Calculated properties

NiSn₄Te₂(0001) (No. 164), no spin
functional: DFT (r2SCAN)
surface energy per unit area: 0.07 J/m^2

O₁₀ScTaTi₂Zn₂(1 2 0) (No. 57)
functional: DFT (r2SCAN)
remark: may be polar
surface energy per unit area: 1.00 J/m^2

Pd2ZnSi (P21), (410) surface
functional: DFT (r2SCAN)
surface energy per unit area: 1.32 J/m^2

L12 LaSn3 (Pm-3m), (111) surface
functional: DFT (r2SCAN)
surface energy per unit area: 0.51 J/m^2

AlGdO₃(0 0 1) (No. 62)
functional: DFT (r2SCAN)
remark: perhaps lowered by a distortion
surface energy per unit area: 0.91 J/m^2

AgBa₄F₄LiNa₂Te₄(1 0 4) (No. 115)
functional: r2SCAN+rVV10
surface energy per unit area: 0.49 J/m^2

AlCo₂Ga(3 3 1) (No. 225)
functional: DFT (r2SCAN)
surface energy per unit area: 2.22 J/m^2

GeMoO₄(1 1 0) (No. 18)
functional: r2SCAN+U
surface energy per unit area: 1.21 J/m^2

In4SbAs3 (Pmn21), (110) surface
functional: DFT (r2SCAN)
surface energy per unit area: 0.46 J/m^2

BeMg₁₅O₁₆(0 0 1) (No. 137)
functional: DFT (r2SCAN)
surface energy per unit area: 0.18 J/m^2

Pb15ZnS32 (C2), (112) surface
functional: DFT (r2SCAN)
surface energy per unit area: 0.24 J/m^2

O₄₈PtTa₁₆Zn₇(1 1 0) (No. 12)
functional: DFT (r2SCAN)
surface energy per unit area: 1.01 J/m^2

B₂Lu₃Ni₇(10-10) (No. 194), no spin
functional: DFT (r2SCAN)
surface energy per unit area: 1.97 J/m^2

As₂O₇Zr(1 2 -1) (No. 14)
functional: DFT (r2SCAN)
surface energy per unit area: 0.69 J/m^2

AlF₁₉H₂₀Mg₃O₂₁Zn₁₆(0 1 1) (No. 1)
functional: DFT (r2SCAN)
remark: perhaps lowered by a distortion
surface energy per unit area: 0.71 J/m^2

Ti4Re2O (Fd-3m), (311) surface
functional: DFT (r2SCAN)
surface energy per unit area: 2.48 J/m^2

B₂SiW₂(0 0 1) (No. 59)
functional: DFT (r2SCAN)
surface energy per unit area: 1.25 J/m^2

Ge₂NaNi₂(1 0 5) (No. 139), no spin
functional: DFT (r2SCAN)
surface energy per unit area: 0.85 J/m^2

CaCs₂I₆Sn(2 1 -1) (No. 14)
functional: r2SCAN+rVV10
surface energy per unit area: 0.24 J/m^2

TlIn2F7 (Immm), (103) surface
functional: r2SCAN+rVV10
surface energy per unit area: 0.54 J/m^2

Bi₂₉In₃₁O(0 0 1) (No. 8)
functional: DFT (r2SCAN)
surface energy per unit area: 0.15 J/m^2

D019 AlLa₃(10-10)
functional: DFT (r2SCAN)
surface energy per unit area: 0.79 J/m^2

Li₂MgSe₄Sn(0 0 1) (No. 121)
functional: r2SCAN+rVV10
surface energy per unit area: 0.50 J/m^2

AgGe₄Lu₇O₂₀(0 2 1) (No. 1)
functional: DFT (r2SCAN)
surface energy per unit area: 1.10 J/m^2